Calculated properties

Σ3 (112)[1-10] symmetric tilt grain boundary of CsCl-structured NiAl with substitutional Cu on Ni sites, 2.49 solutes per nm² of boundary / r2SCAN meta-GGA / shortest Cu-Ni distance: 2.48 Å / shortest Cu-Al distance: 2.48 Å / expansion normal to the boundary, relative to the clean one: 0.02 Å